{"compound": "Ga8P3NAs4", "space_group": "#160", "system": "biaxially strained by +1.5% in the (0001) plane", "method": "GFN1-xTB (tight binding)", "cell volume per atom [Å3/atom]": 22.4}
{"compound": "rock-salt YBi", "method": "MACE-MPA-0 (machine-learned potential)", "cell volume per atom [Å3/atom]": 32.0}
{"compound": "Nb3AlC2", "space_group": "P63/mmc", "method": "DFT-PBEsol", "cell volume per atom [Å3/atom]": 13.2}
{"compound": "In2AuSb3", "space_group": "#9", "method": "DFT-PBEsol", "cell volume per atom [Å3/atom]": 32.5}